Computed values

crystal, symmetry, case, theory, result
Ta3TiV2C6, P3m1, -, BLYP, mean density of states in a window of roughly ±0.4 eV centred on EF 0.425 states/eV per atom
Sr₆N₂OF₃, "C2/m, monoclinic", -, PBEsol, mean density of states in a window of roughly ±0.4 eV centred on EF 0.250 states/eV per atom; modulus of rigidity (Hill average) 34.33 GPa; E_VRH 83.90 GPa; Poisson's ratio (Voigt–Reuss–Hill average) 0.222; longitudinal sound velocity vl (polycrystalline) 4.487 km s⁻¹; shear sound speed (polycrystalline) 2.682 km s⁻¹
TiFeP, "P-62m, hexagonal", "point defect S_P (next to 3 Fe and 6 Ti), 1 out of 9", MS-B86bl, mean density of states in a window of roughly ±0.4 eV centred on EF 0.636 states/eV per atom
Ru₃IrCu₂Al₆, "P4/mmm, tetragonal", "point defect Oᵢ (q = 0), 48-atom simulation cell", PBEsol, mean density of states in a window of roughly ±0.4 eV centred on EF 0.478 states/eV per atom
Hf3Zr2CN4, R3m, "neutral C-on-N antisite (site 2 of 4), 30-atom cell", PBEsol, mean density of states in a window of roughly ±0.4 eV centred on EF 0.256 states/eV per atom
Ba₂Ir₂BGe₂, "C2/m, monoclinic", "point defect V_B (q = 0), 28-atom simulation cell", r2SCAN, mean density of states in a window of roughly ±0.4 eV centred on EF 0.334 states/eV per atom
TiMoSn, "I4/mmm, tetragonal", -, HSE06, mean density of states in a window of roughly ±0.4 eV centred on EF 0.578 states/eV per atom
NbIr, P4/mmm, "Hf substituting for Nb, 1 in 16", r2SCAN, mean density of states in a window of roughly ±0.4 eV centred on EF 0.783 states/eV per atom